First-principles data

compound	case	method	remark	O 1s binding energy shift in the initial-state approximation, relative to the O mean in the pristine film [eV]
a-InGaZnO4 at a low density of 5.53 g/cm³	O atom (neighbours Ga at 1.84 Å (which has 4 O), Zn at 1.89 Å (4 O), Zn at 1.95 Å (4 O)), quenched structure 8, no defects	DFT-r2SCAN	not checked against measurements; a learned potential made the glass	-0.03